First-principles data

Q: What does r2SCAN on HSE06 geometries give for Be on C's site in 4H-SiC (P63mc) (4H polytype, charge +1, spin 3/2, on the quasi-cubic site of C, about C3v symmetry, nucleus: Si with 4 C at 1.87 to 1.89 Å, 4.79 Å from the atom with the most spin, mean of 6 alike) (remark: this charge is never the stable one; the isotropic part lacks core polarization)?
A: The isotropic ²⁹Si hyperfine coupling a is -3.27 MHz and the axial ²⁹Si hyperfine coupling b (A∥ = a + 2b) is -0.94 MHz.